Computed values

formula, symmetry, case, method, remark, result, observed
RhTiSi, Pnma, -, r2SCAN, -, theoretical bandgap energy 0.00 eV, -
CuMn2As2O8, P-1, "(001) facet, thickness t = 18.5 Å", PBEsol, -, surface energy σ 0.37 J m-2, -
CuPdCa2P2, P-6m2, "neutral vacancy on the calcium sublattice (V_Ca), supercell of 24 atoms", r2SCAN, -, mean outward relaxation of the nearest neighbours around the defect -0.005 Å; displacement d_max of the most displaced host atom 0.100 Å, -
Ti3NiS6, P-31c, "Hf substituting for Ti (site 2 of 2), 1 in 12", r2SCAN, -, lattice parameter a 5.911 Å; c-axis lattice parameter 11.31 Å; mean distance between the dopant and its 6 nearest neighbours 2.505 Å; ΔV_atom/V_atom 1.192 %, -
ZnCuY, P-62m, -, HSE06, -, theoretical bandgap energy 0.00 eV, -
SrGe2I6, C2/m, "atomically thin sheet, 1 monolayer", vdW-DF2, doubtful: it includes the strain energy of another functional's geometry, E_form -1.03 eV per atom, -
wurtzite AlN, P63mc, "Ru substituting for Al, 1 in 36", LDA, doubtful: it includes the strain energy of another functional's geometry, substitutional energy 7.03 eV, -
CrNbN, P4/nmm, "(110) facet, thickness t = 4.2 Å", mBEEF, -, workfunction 3.77 eV, -
Ti2HfSiO8, Imm2, "neutral silicon antisite on the titanium site (Si_Ti) (site 1 of 2), supercell of 48 atoms", HSE06, -, theoretical largest spacing between adjacent energy levels near the Fermi level 3.306 eV; theoretical HOMO-LUMO gap 3.306 eV, -
Co3MoSiGe3, P1, -, PET-OMat-S (machine-learned potential), -, E_form -0.19 eV per atom, -
In2PbF4, I4/mmm, "sheet, 1 layer", rVV10, -, E_form -2.06 eV per atom, -
GeS2, Fdd2, "cobalt substituting for germanium (Co_Ge) (site 1 of 2), 1-in-12 replacement", GAM, -, total magnetic moment per cell 3 μB; largest local magnetic moment (spin contribution) 1.912 μB, -
Rb3CsTeSSe4, Cm, -, PBE0, doubtful: it includes the strain energy of another functional's geometry, excess enthalpy over a mechanical mixture of Cm Rb4TeSSe4 and Cm Cs4TeSSe4 -1.307 meV per atom, -
Zr4S5SeTe2, Pm, "As substituting for S (site 5 of 5), 1 in 15", HSE06+D3(BJ), doubtful, substitutional energy 2.41 eV, -
Nb4C2SiGe, P-6m2, "(11-20) facet, thickness t = 4.8 Å", HSE06, -, theoretical bandgap energy 0.00 eV, -
In6La5Sr, Immm, -, r2SCAN+SOC, doubtful: it includes the strain energy of another functional's geometry, E_form -0.63 eV per atom, -
cubic Laves phase Ir2Sc, -, "neutral vacancy on the iridium sublattice (V_Ir), supercell of 24 atoms", r2SCAN, -, mean outward relaxation of the nearest neighbours around the defect -0.028 Å; displacement d_max of the most displaced host atom 0.037 Å, -
GaCd2NaO4, I-42m, -, evGW@r2SCAN, -, theoretical largest spacing between adjacent energy levels near the Fermi level 2.193 eV; theoretical HOMO-LUMO gap 2.193 eV, -
GaIn3As2Sb2, Pmm2, "bismuth substituting for antimony (Bi_Sb), 1-in-8 replacement", optB88-vdW, doubtful: it includes the strain energy of another functional's geometry, substitutional energy 0.41 eV, -
rock-salt ZnO, Fm-3m, -, vdW-DF3-opt2, -, VRH shear modulus G 67.75 GPa; E_Hill 180.6 GPa; c11 246.6 GPa; c12 147.0 GPa; c44 83.29 GPa; νH 0.333, "ZnO (hexagonal, P63mc): Young's modulus = 122 GPa (293 K, polycrystal average from single-crystal data); ZnO (wurtzite, P63mc): Poisson's ratio = 0.35 (single crystal, average computed from measured stiffnesses); ZnO (zincite, P63mc): shear modulus = 46.3 GPa (single crystal, 298 K, constant electric field)"
LaInAl, P-6m2, "neutral Al-on-In antisite, 36-atom cell, from the pure elements", PET-OMAD-S (machine-learned potential), doubtful: the cell's symmetry or starting geometry may have kept it from a lower structure, formation energy -0.08 eV, -
PdSr2, I4/mcm, "(101) facet, thickness t = 12.7 Å", HSE12s, doubtful: it includes the strain energy of another functional's geometry, surface energy σ 0.44 J m-2, -
BeGeAs2, I-42d, -, LDA, doubtful: it includes the strain energy of another functional's geometry, E_form -0.16 eV per atom, -
HgAg2SiSe2Te2, C2, "neutral selenium antisite on the silicon site (Se_Si), 32-atom cell, chemical potentials of the pure elements", r2SCAN, -, formation energy 2.20 eV, -